compound, system, method, remark, result
bare Ru(0001), "reaction MoO2(acac)2 → C10H13MoO6* + H* (by C-H scission; MoO2(acac)2 = bis(acetylacetonato)dioxomolybdenum), 1.57 nm² cell", RPBE//r2SCAN+rVV10, r2SCAN+rVV10 missed its lab check on barriers; a structure isn't fully relaxed, apparent activation energy relative to the separated reactants 0.36 eV
amorphous TiO2 (4.1 OH/nm²) after the reaction Mo(C6H6)2 → Mo(C6H6)* + C6H6, "reaction Mo(C6H6)* + H2 → MoH(C6H6)* + H* (with that H on an atom that held the fragment), simulation cell cross-section 1.46 nm²", optB88-vdW//r2SCAN+rVV10, not checked against measurements; a lower path may exist; one patch of a glass that a learned potential made; the precursor's own reaction is doubtful; the reference surface relaxed to a lower form, apparent activation energy relative to the separated reactants 1.21 eV
amorphous WO3 with 4.1 OH/nm² (model of the native oxide on W), "reaction O-H* + MoO2Cl2 → O-MoO2Cl* + HCl at a full inhibitor layer of trimethoxy(propyl)silane (bound by Si(nPr)(OMe)3 + H* → SiC5H13O2* + CH4O; 2.0 per nm²), less one molecule per cell,, simulation cell cross-section 1.46 nm²", rev-vdW-DF2//r2SCAN+rVV10, "not checked against measurements; from a constrained structure, not a true saddle; one patch of a glass that a learned potential made", "apparent activation energy relative to the separated reactants -0.30 eV; activation energy Ea referenced to the adsorbed state 0.43 eV; ΔETS, inhibited minus uninhibited surface, each at its best site -0.19 eV"
"Si(100)-(2×1), with one H on each dimer atom, carrying the product of Si-H* + Ru(dmpd)2 → Si-Ru(dmpd)* + Hdmpd (with further changes of bonds)", "reaction RuH(dmpd)* + H2 → RuH2* + Hdmpd, simulation cell cross-section 1.18 nm²", r2SCAN+rVV10, not checked against measurements; a higher saddle may lie on the way; other bonds change too; the precursor's own reaction is doubtful, apparent activation energy relative to the separated reactants 0.94 eV
"bare CoSi2(111), ending in a Si-Co-Si trilayer", "reaction HfCl4 → HfCl3* + Cl* at a full inhibitor layer of (dimethylamino)trimethylsilane (bound by SiMe3(NMe2) → SiC5H14N* + H*; 2.7 per nm²), less one molecule per cell,, 1.10 nm² cell", rev-vdW-DF2//r2SCAN+rVV10, not checked against measurements; the top may be a constrained point on the way into the layer, "apparent activation energy relative to the separated reactants -0.40 eV; ΔETS, inhibited minus uninhibited surface, each at its best site 0.40 eV"
clean Cu(111) surface, "reaction Ru(chd)(CO)3 → Ru(chd)(CO)2* + CO* (Ru(chd)(CO)3 = tricarbonyl(1,3-cyclohexadiene)ruthenium) at a full inhibitor layer of acetylacetone (enol) (bound by Hacac → C5H7O2* + ½ H2; 2.7 per nm²), simulation cell cross-section 1.48 nm²", rev-vdW-DF2//r2SCAN+rVV10, "not checked against measurements; an unconfirmed saddle; the inhibitors move aside, over an unknown barrier", "apparent activation energy relative to the separated reactants 0.88 eV; activation energy Ea referenced to the adsorbed state 1.03 eV; ΔETS, inhibited minus uninhibited surface, each at its best site 1.31 eV"
bare TiN(100), "reaction Mo(CO)6 → Mo(CO)5* + CO* at a full inhibitor layer of CF3COOH (bound by CF3COOH → C2O2F3* + ½ H2; 5.6 per nm²), less one molecule per cell,, 1.78 nm² cell", r2SCAN+rVV10, "not checked against measurements; from a constrained structure, not a true saddle", "apparent activation energy relative to the separated reactants 0.07 eV; activation energy Ea referenced to the adsorbed state 0.82 eV; ΔETS, inhibited minus uninhibited surface, each at its best site 1.15 eV"
a-HfO2 (6.7 OH/nm²), "reaction [C2H4S2]H* + Hf(NMe2)4 → [C2H4S2]Hf(NMe2)3* + HNMe2 (Hf(NMe2)4 = tetrakis(dimethylamido)hafnium) at a full inhibitor layer of 1,2-ethanedithiol (bound by ethanedithiol + OH* → C2H5S2* + H2O; 3.3 per nm²), less one molecule per cell,, simulation cell cross-section 1.19 nm²", rev-vdW-DF2//r2SCAN+rVV10, not checked against measurements; one patch of a glass that a learned potential made, "apparent activation energy relative to the separated reactants -0.65 eV; reaction energy with the products still adsorbed, referenced to the separated reactants -1.30 eV; overall energy change of reaction from isolated reactants to isolated products -0.71 eV"
"amorphous SiO2 with a methylated surface, used as a model of SiOCH, having 2.8 Si-CH3 and 1.4 OH per square nanometer", "reaction O-H* + Ir(MeCp)(chd) → O-Ir(chd)* + MeCpH (Ir(MeCp)(chd) = (1,3-cyclohexadiene)(methylcyclopentadienyl)iridium) at a full inhibitor layer of (dimethylamino)trimethylsilane (bound by SiMe3(NMe2) + H* → SiC3H9* + C2H7N; 0.7 per nm²), simulation cell cross-section 1.45 nm²", ωB97M-V//r2SCAN+rVV10, not checked against measurements; one patch of a glass that a learned potential made; the slab may have a lower form, "apparent activation energy relative to the separated reactants 1.43 eV; activation energy Ea referenced to the adsorbed state 2.19 eV; ΔETS, inhibited minus uninhibited surface, each at its best site 0.41 eV; reaction energy with the products still adsorbed, referenced to the separated reactants 0.64 eV; overall energy change of reaction from isolated reactants to isolated products 1.85 eV"
clean W(110) surface, "reaction [C4H9S]* + MoO2Cl2 → Cl* + [C4H9S]MoO2Cl* at a full inhibitor layer of butanethiol (bound by BuSH → C4H9S* + ½ H2; 6.1 per nm²), simulation cell cross-section 1.48 nm²", rev-vdW-DF2//r2SCAN+rVV10, not checked against measurements; the top may be a constrained point on the way into the layer, apparent activation energy relative to the separated reactants 1.94 eV
"disordered RuO2 layer on Ru(0001), with 3.8 OH per nm² (a model of ruthenium's native oxide)", "reaction O-H* + AlMe3 → O-AlMe2* + CH4 (AlMe3 = trimethylaluminium), 1.57 nm² cell", optB88-vdW//r2SCAN+rVV10, r2SCAN+rVV10 missed its lab check on barriers; a higher saddle may lie on the way; its electronic state is in doubt; one patch of a glass that a learned potential made; the reference surface relaxed to a lower form, apparent activation energy relative to the separated reactants -1.59 eV
clean Co(0001) surface, "reaction MoO2Cl2 → MoOCl2* + O* at a full inhibitor layer of butylphosphonic acid (bound by BuPO3H2 → PC4H10O3* + ½ H2; 5.4 per nm²), simulation cell cross-section 1.47 nm²", rev-vdW-DF2//r2SCAN+rVV10, "not checked against measurements; a higher saddle may lie on the way; an unconfirmed saddle; the inhibitors move aside, over an unknown barrier; the top may be a constrained point on the way into the layer", "apparent activation energy relative to the separated reactants 4.01 eV; activation energy Ea referenced to the adsorbed state 4.38 eV; ΔETS, inhibited minus uninhibited surface, each at its best site 5.48 eV"
clean Ir(111) surface, "reaction Hf(NMe2)4 → C8H23HfN4* + H* (by C-H scission; Hf(NMe2)4 = tetrakis(dimethylamido)hafnium) at a full inhibitor layer of aniline (bound by aniline → aniline*; 1.3 per nm²), simulation cell cross-section 1.59 nm²", rev-vdW-DF2//r2SCAN+rVV10, not checked against measurements; an unconfirmed saddle, "apparent activation energy relative to the separated reactants -0.35 eV; activation energy Ea referenced to the adsorbed state 0.73 eV; ΔETS, inhibited minus uninhibited surface, each at its best site 2.23 eV"
hydroxylated monoclinic ZrO2(-111) with 4.5 bridging OH nm⁻², "reaction O-H* + Zr(NMe2)4 → O-Zr(NMe2)3* + HNMe2 (Zr(NMe2)4 = tetrakis(dimethylamido)zirconium) at a full inhibitor layer of butanethiol (bound by BuSH + OH* → C4H9S* + H2O; 3.0 per nm²), less one molecule per cell,, simulation cell cross-section 1.33 nm²", HSE06-D3(BJ)//r2SCAN+rVV10, not checked against measurements; an unconfirmed saddle; other bonds change too, "apparent activation energy relative to the separated reactants -1.29 eV; activation energy Ea referenced to the adsorbed state 0.41 eV; ΔETS, inhibited minus uninhibited surface, each at its best site 1.51 eV"
a-Al2O3 (7.2 OH/nm²), "reaction O-H* + Si3H8 → O-SiH(SiH3)2* + H2, simulation cell cross-section 1.11 nm²", HSE06-D3(BJ)//r2SCAN+rVV10, r2SCAN+rVV10 missed its lab check on barriers; a higher saddle may lie on the way; an unconfirmed saddle; one patch of a glass that a learned potential made; other bonds change too; the slab has a lower form, apparent activation energy relative to the separated reactants 0.23 eV
a-Si3N4 slab terminated by NH2 (4.3 nm⁻²) and NH (4.3 nm⁻²), "reaction N-H* + HfCp(NMe2)3 → N-Hf(NMe2)3* + CpH (HfCp(NMe2)3 = (cyclopentadienyl)tris(dimethylamido)hafnium), simulation cell cross-section 1.16 nm²", HSE06-D3(BJ)//r2SCAN+rVV10, r2SCAN+rVV10 missed its lab check on barriers; crowded by its periodic images; its edge-sharing tetrahedra may be unusually reactive; one patch of a glass that a learned potential made; the slab has a lower form, apparent activation energy relative to the separated reactants 0.05 eV